Simulation summary

* amorphous SiO2 with 4.1 OH per nm², reaction [C5H13O2Si]* + Ru(tmm)(CO)3 → [C5H13O2Si]Ru(tmm)(CO)2* + CO (Ru(tmm)(CO)3 = tricarbonyl(trimethylenemethane)ruthenium) at a full inhibitor layer of trimethoxy(propyl)silane (bound by Si(nPr)(OMe)3 + H* → SiC5H13O2* + CH4O; 2.8 per nm²), less one molecule per cell,, 1.45 nm² cell: ωB97M-V//r2SCAN+rVV10 (remark: not checked against measurements; an unconfirmed saddle; one patch of a glass that a learned potential made; the slab has a lower form) transition-state level, with the zero of energy at the separated reactants 1.15 eV, Ea from the adsorbed state 2.03 eV